DFT results

When hexagonal Ta<sub>3</sub>Nb<sub>2</sub>VN<sub>6</sub> [P-6] (-0.5% uniaxial strain along [0001]) is calculated with DFT-PBEsol, the density of electronic states g(E) within roughly 0.4 eV on either side of the Fermi level is 0.160 states/eV per atom, the elastic strain energy is 0.515 meV per atom and the σ (uniaxial, tension positive) is -3.095 GPa. We ran WC on trigonal Pb<sub>3</sub>C<sub>2</sub>Ge [P3m1] (at 3 GPa) and found that its density of electronic states g(E) within roughly 0.4 eV on either side of the Fermi level is 0.243 states/eV per atom. We ran BLYP on trigonal SnSi<sub>2</sub> [P3m1] and found that its density of electronic states g(E) within roughly 0.4 eV on either side of the Fermi level is 0.148 states/eV per atom. When Ta<sub>3</sub>AlC<sub>2</sub> MAX phase (+1.2% biaxial strain in the (0001) plane) is calculated with DFT (r2SCAN), the density of electronic states g(E) within roughly 0.4 eV on either side of the Fermi level is 0.204 states/eV per atom, the elastic strain energy is 5.901 meV per atom and the average in-plane stress (tensile positive) is 5.696 GPa. When tetragonal Fe [I4/mmm] (-1% biaxial strain in the (100) plane) is calculated with DFT-PBE, the density of electronic states g(E) within roughly 0.4 eV on either side of the Fermi level is 1.280 states/eV per atom, the largest on-site spin moment is 1.512 μB, the elastic strain energy is 3.737 meV per atom and the average in-plane stress (tensile positive) is -5.114 GPa. In experiments on unstrained Fe (fcc, Fm-3m), the ordered moment is 0.7 μB (for Fe, metastable fcc phase). When rhombohedral Ti<sub>6</sub>NbN<sub>7</sub> [R-3m] (at 6 GPa) is calculated with DFT (r2SCAN), the density of electronic states g(E) within roughly 0.4 eV on either side of the Fermi level is 0.404 states/eV per atom. We ran DFT-PBE on trigonal Ag<sub>8</sub>Cu<sub>7</sub>Al [P3m1] (+1.5% uniaxial strain along [11-20], other dimensions held) (remark: doubtful) and found that its density of electronic states g(E) within roughly 0.4 eV on either side of the Fermi level is 0.293 states/eV per atom. When monoclinic ZrTi<sub>3</sub>Si<sub>4</sub> [Cc] (+0.75% biaxial strain in the (001) plane) is calculated with AM05, the density of electronic states g(E) within roughly 0.4 eV on either side of the Fermi level is 0.414 states/eV per atom.